Simulation summary

RPBE gives a Zn adatom on Rh(111) (remark: the same calculation in r2SCAN+rVV10 missed its lab check on barriers) a hopping diffusion barrier E_hop along the lowest-barrier direction of 0.084 eV.

r2SCAN+rVV10 gives a single Cu adatom on Al(111) with Pb in a quarter of its top layer (remark: not checked against measurements; the adatom is metastable, as it's lower once it enters or rearranges the surface; the added element's arrangement is assumed) a hopping diffusion barrier E_hop along the lowest-barrier direction of 0.783 eV and an activation energy for adatom exchange with a surface atom of 0.500 eV.

DFT-PBEsol gives a single Ag adatom on monolayer h-BN under 1.5% of biaxial tension (remark: the same calculation in r2SCAN+rVV10 missed its lab check on barriers) a hopping diffusion barrier E_hop along the lowest-barrier direction of 0.015 eV.